Computed values

r2SCAN shifted to the HSE06 gap predicts that orthorhombic LiSb3O4Br2 in #38 has a calculated absorption onset relative to the band gap of 1.06 eV, a direct absorption edge (α = 10 μm⁻¹) of 3.70 eV, an absorption coefficient at 589 nm from direct transitions of 0.00 per μm and an ideal solar conversion efficiency of a 0.5 micron thick PV cell without phonon-assisted absorption of 0.7 %.